DFT results

Compound, Symmetry, Method, Remark, Highest-frequency Γ mode without LO–TO splitting [cm-1]
rhombohedral Ge₃Hf₃N₈, #146, PET-OMAD-S (machine-learned potential), without LO-TO splitting, 825
Ga3PSb2, I-4m2, SevenNet-0 (machine-learned potential), without LO-TO splitting, 291